DFT results

- Cr3C2N (No. 189), biaxial ε_∥ = +1.6%, (0001) plane: AM05 (remark: doubtful) average DOS within approximately ±0.2 eV of the Fermi level 0.389 states/eV per atom, total energy per atom referenced to zero strain 9.405 meV per atom, mean in-plane stress σ_∥ (positive = tensile) 11.81 GPa
- SnCdSe2, 2D slab, +1.5% uniaxial strain along the shortest lattice vector: WC hole effective mass (harmonic mean over directions) 0.673 m_e
- ordered Ge0.5Si0.5O2 (No. 113), biaxial ε_∥ = +1.2%, (100) plane: PET-OMat-S (machine-learned potential) volume per atom 9.0 Å3/atom
- wurtzite CdS (P63mc): HSEsol computed minimum direct energy gap 2.061 eV [experiment: band gap = 2.4 eV (295 K)]
- Y2PtZn (P4/mmm), +0.5% biaxial strain in the (001) plane: PBE (remark: without LO-TO splitting) highest optical phonon frequency at Γ 182 cm-1
- V5C2N3 (No. 166): PET-OMat-S (machine-learned potential) bulk modulus B_0 283 GPa
- Ga3N2Sb (P3m1), +2.25% biaxial strain in the (0001) plane: LDA+SOC computed band gap 0.00 eV
- NaNiTe2 (No. 15): PBEsol mean distance d_avg of the 2 nearest atoms from the Te site 2.499 Å
- MnCdSb2S2 (No. 6): PBEsol average DOS within approximately ±0.2 eV of the Fermi level 0.471 states/eV per atom, spin polarization around the Fermi energy -23.70 %, maximum local spin moment 2.924 μ_B
- K4Cl3Br (R-3m), +3% biaxial strain in the (0001) plane: r²SCAN volume per atom 33.2 Å3/atom
- MnFe2Co2 (Imm2), -1% uniaxial strain along [100]: PBEsol (remark: doubtful) distance from Co to its farthest first-shell neighbor 2.441 Å, mean transverse strain ε_trans -0.255 %
- HfNbTi2Si4 (Pmm2): PBE volume per atom 15.7 Å3/atom